Computed values

r²SCAN predicts that a neutral vacant Na site in ferruccite (BF4Na) (periodic cell with 36 atoms) has a cell spin magnetic moment of 1 μ_B and a largest local spin magnetic moment μ_spin of 0.109 μ_B.

r²SCAN predicts that the (10-10) surface of BaTaS3 [P63/mmc] (17.6 Å film) has an electronic density of states near the Fermi level (within about 0.2 eV) of 0.245 states/eV per atom.

PBEsol predicts that the (11-20) surface of CuInSe2 [P3m1, no. 156] (6.1 Å thick layer) has a CBM depth below vacuum of 4.45 eV. In experiments on CuInSe2 (chalcopyrite, I-42d), the electron affinity is 4.6 eV (300 K).

PET-OMAD-S+D3(BJ) (machine-learned potential) gives a free-standing 2D crystal of ordered In0.5Ga0.5S [R3m, no. 160] (3-layer) a cleaving energy of 0.45 J m⁻².

PET-OMAD-S (machine-learned potential) predicts that a free-standing 2D crystal of NbS4Sn [C2/m, no. 12] (thickness 1 layer) (remark: doubtful: it includes the strain energy of another functional's geometry) has a formation energy from the elements of -0.69 eV/atom.

PBEsol predicts that Al3As2Sb [P3m1, no. 156] (remark: doubtful: it includes the strain energy of another functional's geometry) has a formation energy from the elements of -0.29 eV/atom.

LDA predicts that a free-standing 2D crystal of ordered Sn0.5Ge0.5Se2 [P2/m, no. 10] (3-layer) (remark: doubtful) has a vacuum work function of 5.99 eV.

PBEsol predicts that a neutral H interstitial in Pb2MoWO8 [I-4] (24-atom cell, from the pure elements) has an energy of formation of 0.95 eV.

WC gives zinc-blende Si0.5Ge0.5 a Debye temperature ΘD from the average sound velocity of 456.7 K.

PBEsol predicts that N4NaScZn4 [P2/m, no. 10] has a calculated direct band gap of 0.865 eV.

vdW-DF-cx gives a neutral vacant O site (next to 3 Mg and 3 Zn) in Mg5O7Zn2 [C2/m, no. 12] (56 atoms per supercell, pure elements as reference) (remark: doubtful: it includes the strain energy of another functional's geometry) an energy of formation of 5.72 eV.

r²SCAN predicts that AuLiSn2 [P-3m1, no. 164] has a lattice constant a of 4.365 Å and a lattice constant c of 5.528 Å.